Simulation summary

[AsO₃(C₆H₅O₂)]²⁻ in aqueous solution, tetrahedral, singlet, ligand bound by 1 phenolic O, protonated at phenolic O; ligand, in any protonation state: catecholate; ωB97M-V/SMD//B3LYP-D4 with no outer waters; Wiberg bond order from As to the ligand's phenolic O 0.55; lowest Wiberg bond order from As to oxo 0.95; highest Wiberg bond order from As to oxo 1.06